DFT results

We ran DFT-r2SCAN on tetragonal MgRh$_4$ (I4/m, #87) and found that its modulus of rigidity is 107 GPa, its E is 272 GPa, its Poisson ratio is 0.28, its crystallographic density D$_x$ is 10.3 g cm⁻³, its B is 203 GPa and its elastic anisotropy index Aᵁ is 0.50. We ran DFT-r2SCAN on tetragonal ZrPd$_7$ (I4/mmm, #139) and found that its modulus of rigidity is 67.5 GPa, its E is 180 GPa, its Poisson ratio is 0.33, its crystallographic density D$_x$ is 11.2 g cm⁻³, its B is 180 GPa and its elastic anisotropy index Aᵁ is 0.80. When Sc4CoPdCu2 (R-3m) is calculated with DFT-r2SCAN, the modulus of rigidity is 42.5 GPa, the E is 112 GPa, the Poisson ratio is 0.31, the crystallographic density D$_x$ is 5.80 g cm⁻³, the B is 100 GPa and the elastic anisotropy index Aᵁ is 0.17. We ran DFT-r2SCAN on monoclinic Ti$_4$V$_2$Al$_3$C$_3$ (C2/c, #15) and found that its modulus of rigidity is 125 GPa, its E is 297 GPa, its Poisson ratio is 0.19, its crystallographic density D$_x$ is 4.34 g cm⁻³, its B is 159 GPa and its elastic anisotropy index Aᵁ is 0.06. When orthorhombic KMg(NH)(NH$_2$) (Pnma, #62) is calculated with DFT-r2SCAN, the modulus of rigidity is 13.3 GPa, the E is 32.5 GPa, the Poisson ratio is 0.23, the crystallographic density D$_x$ is 1.86 g cm⁻³, the B is 17.6 GPa and the elastic anisotropy index Aᵁ is 1.7. We ran DFT-r2SCAN on triclinic Bi$_3$MgZn$_2$O$_8$ (P$\bar{1}$, #2) and found that its modulus of rigidity is 36.5 GPa, its E is 94.6 GPa, its Poisson ratio is 0.29, its crystallographic density D$_x$ is 7.42 g cm⁻³, its B is 67.9 GPa and its elastic anisotropy index Aᵁ is 1.4. We ran DFT-r2SCAN on rhombohedral ScMgPd$_4$Ga$_2$ (R$\bar{3}$m, #166) and found that its modulus of rigidity is 37.5 GPa, its E is 103 GPa, its Poisson ratio is 0.37, its crystallographic density D$_x$ is 8.54 g cm⁻³, its B is 137 GPa and its elastic anisotropy index Aᵁ is 2.1. When triclinic Pr$_8$B$_7$Cl$_7$ (P$\bar{1}$, #2) is calculated with DFT-r2SCAN, the modulus of rigidity is 35.4 GPa, the E is 87.2 GPa, the Poisson ratio is 0.23, the crystallographic density D$_x$ is 5.26 g cm⁻³, the B is 53.1 GPa and the elastic anisotropy index Aᵁ is 0.43. When orthorhombic MgAlTiS$_4$ (Imma, #74) is calculated with DFT-r2SCAN, the modulus of rigidity is 25.3 GPa, the E is 68.9 GPa, the Poisson ratio is 0.36, the crystallographic density D$_x$ is 2.77 g cm⁻³, the B is 83.6 GPa and the elastic anisotropy index Aᵁ is 4.8. When Sc3Rh4Ga (R-3m) is calculated with DFT-r2SCAN, the modulus of rigidity is 69.9 GPa, the E is 183 GPa, the Poisson ratio is 0.31, the crystallographic density D$_x$ is 8.17 g cm⁻³, the B is 163 GPa and the elastic anisotropy index Aᵁ is 0.06. When Fe2Pt9Au (P4/mmm) is calculated with DFT-r2SCAN, the modulus of rigidity is 73.0 GPa, the E is 199 GPa, the Poisson ratio is 0.36, the crystallographic density D$_x$ is 19 g cm⁻³, the B is 241 GPa and the elastic anisotropy index Aᵁ is 0.38. When Y2NiPtAl4 (Amm2) is calculated with DFT-r2SCAN, the modulus of rigidity is 61.8 GPa, the E is 154 GPa, the Poisson ratio is 0.24, the crystallographic density D$_x$ is 6.07 g cm⁻³, the B is 98.1 GPa and the elastic anisotropy index Aᵁ is 0.52. When orthorhombic BaSr$_3$In$_2$ (Pmc2$_1$, #26) is calculated with DFT-r2SCAN, the modulus of rigidity is 10.4 GPa, the E is 26.6 GPa, the Poisson ratio is 0.28, the crystallographic density D$_x$ is 4.24 g cm⁻³, the B is 18.9 GPa and the elastic anisotropy index Aᵁ is 0.84. When rhombohedral CuMgTi(PO$_4$)$_3$ (R3c, #161) is calculated with DFT-r2SCAN, the modulus of rigidity is 65.4 GPa, the E is 169 GPa, the Poisson ratio is 0.29, the crystallographic density D$_x$ is 3.29 g cm⁻³, the B is 135 GPa and the elastic anisotropy index Aᵁ is 0.06. When rhombohedral Ba$_6$AgAu$_2$N (R3, #146) is calculated with DFT-r2SCAN, the modulus of rigidity is 7.3 GPa, the E is 19.7 GPa, the Poisson ratio is 0.36, the crystallographic density D$_x$ is 5.60 g cm⁻³, the B is 22.8 GPa and the elastic anisotropy index Aᵁ is 1.3. We ran DFT-r2SCAN on tetragonal YNb$_2$Ru$_2$ (I4/mmm, #139) and found that its modulus of rigidity is 41.3 GPa, its E is 114 GPa, its Poisson ratio is 0.38, its crystallographic density D$_x$ is 7.91 g cm⁻³, its B is 157 GPa and its elastic anisotropy index Aᵁ is 0.50. When tetragonal GdCuOSe (P4/nmm, #129) is calculated with DFT-r2SCAN, the modulus of rigidity is 39.0 GPa, the E is 102 GPa, the Poisson ratio is 0.31, the crystallographic density D$_x$ is 7.85 g cm⁻³, the B is 87.0 GPa and the elastic anisotropy index Aᵁ is 0.69. We ran r2SCAN+rVV10 on orthorhombic Ba$_2$LuInSe$_5$ (Cmc2$_1$, #36) and found that its modulus of rigidity is 23.7 GPa, its E is 59.6 GPa, its Poisson ratio is 0.26, its crystallographic density D$_x$ is 6.04 g cm⁻³, its B is 40.3 GPa and its elastic anisotropy index Aᵁ is 0.44. When Mg4W2O9 (C2/c) is calculated with r2SCAN+U, the modulus of rigidity is 76.8 GPa, the E is 198 GPa, the Poisson ratio is 0.29, the crystallographic density D$_x$ is 6.30 g cm⁻³, the B is 157 GPa and the elastic anisotropy index Aᵁ is 0.12. We ran DFT-r2SCAN on monoclinic V$_5$W$_2$Mo$_4$ (C2/m, #12) and found that its modulus of rigidity is 82.4 GPa, its E is 222 GPa, its Poisson ratio is 0.35, its crystallographic density D$_x$ is 10.4 g cm⁻³, its B is 245 GPa and its elastic anisotropy index Aᵁ is 0.65. When tetragonal Sr$_3$Nb$_2$O$_7$ (I4/mmm, #139) is calculated with DFT-r2SCAN, the modulus of rigidity is 77.6 GPa, the E is 200 GPa, the Poisson ratio is 0.29, the crystallographic density D$_x$ is 5.55 g cm⁻³, the B is 158 GPa and the elastic anisotropy index Aᵁ is 0.48. We ran r2SCAN+rVV10 on LaSnBi (Cmcm) and found that its modulus of rigidity is 35.2 GPa, its E is 87.5 GPa, its Poisson ratio is 0.24, its crystallographic density D$_x$ is 8.31 g cm⁻³, its B is 55.7 GPa and its elastic anisotropy index Aᵁ is 0.47. When CoNiGe2 (Pmc21) is calculated with DFT-r2SCAN, the modulus of rigidity is 82.1 GPa, the E is 208 GPa, the Poisson ratio is 0.27, the crystallographic density D$_x$ is 8.33 g cm⁻³, the B is 148 GPa and the elastic anisotropy index Aᵁ is 1.1. When Y5SnBi4 (I4/m) is calculated with r2SCAN+rVV10, the modulus of rigidity is 29.6 GPa, the E is 76.2 GPa, the Poisson ratio is 0.29, the crystallographic density D$_x$ is 7.53 g cm⁻³, the B is 60.2 GPa and the elastic anisotropy index Aᵁ is 2.3.